Task: estimate the DFT (r2SCAN) result for Ti5AlSb2 (I4/mcm).
Answer: interband ε2 (0.5 eV) 65, interband ε2 (0.75 eV) 46, interband ε2 (1 eV) 33, interband ε2 (1.25 eV) 27, interband ε2 (1.5 eV) 22 and interband ε2 (2 eV) 15

Task: estimate the DFT (r2SCAN) result for tetragonal Sn₃Rh₄Sc (I4/mmm).
Answer: interband ε2 (0.5 eV) 73, interband ε2 (0.75 eV) 60, interband ε2 (1 eV) 28, interband ε2 (1.25 eV) 20, interband ε2 (1.5 eV) 16 and interband ε2 (2 eV) 15